Calculated properties

* Mg5ZnSSe5 (R3): PBEsol average electron effective mass 0.18 m₀
* MgCd3Zn2S6 (P3m1): PBEsol average electron effective mass 0.16 m₀
* Al6AsP5 (Cm), +2% uniaxial strain along [001], other dimensions held: LAK average electron effective mass 0.35 m₀
* Cs2AlH5 (P4/mmm): mBEEF average electron effective mass 0.67 m₀
* In2GaAlO6 (Cm): mBJ average electron effective mass 0.35 m₀
* NaTaF6 (P42/mcm), +4.5% shear strain between [001] and [110]: r2SCAN (remark: doubtful) average electron effective mass 6.47 m₀
* In4B3P7 (Imm2): r2SCAN+rVV10 (remark: doubtful) average electron effective mass 0.33 m₀
* C6H9N3S2 (P2_1): OFR2 average electron effective mass 1.91 m₀
* CsRbK2Sr4Bi4 (I4mm), ε_biax = +1.6% in the (001) plane: WC average electron effective mass 0.16 m₀
* SnPb5Se5Te (P3m1): TASK (remark: doubtful) average electron effective mass 0.21 m₀
* BaSbH (P1), (010)-plane biaxial strain: +3%, cell clamped out of plane: r2SCAN (remark: doubtful) average electron effective mass 0.24 m₀
* ordered CdS0.25Se0.75 (Pmm2), in the unit cell of Hg4SSe3: HSE06 average electron effective mass 0.12 m₀
* Zr2SSe3 (P-1): vdW-DF2 (remark: doubtful) average electron effective mass 0.46 m₀
* Ag3P11 (Cm), (001)-plane biaxial strain: -4.5%, cell clamped out of plane: mTASK average electron effective mass 0.44 m₀
* β-CuCNS (R3m), -1.6% [11-20] uniaxial strain: r2SCAN (remark: doubtful) average electron effective mass 1.60 m₀
* CaNaAuGeS4 (C2), (010)-plane biaxial strain: -4.5%, cell clamped out of plane: r2SCAN average electron effective mass 0.53 m₀
* ZrMo2O8 (P-3m1), +2% [1-100] uniaxial strain: r2SCAN+D3(BJ) (remark: doubtful: it relaxed to a cell whose proportions differ from the given one's by over 8%) average electron effective mass 0.88 m₀
* GdCN2F (Cmcm): MS1 average electron effective mass 1.70 m₀
* ScBr2I (C2/m), ε_biax = +1.2% in the (001) plane: HSE06+D3 (remark: doubtful) average electron effective mass 1.36 m₀
* C6H18AlCl3N2 (Pnma), +1% uniaxial strain along [100]: rVV10 average electron effective mass 1.30 m₀
* C5RuSe5 (C2/c), at a pressure of 8 GPa: r2SCAN+rVV10 average electron effective mass 0.67 m₀
* Rb2AgBr7 (I4/mmm): r2SCAN average electron effective mass 0.22 m₀
* CsKPb2As2 (P3m1): HSEsol average electron effective mass 0.40 m₀
* Cs2PdF6 (Fm-3m), in the unit cell of Fr2PdF6: r2SCAN average electron effective mass 3.67 m₀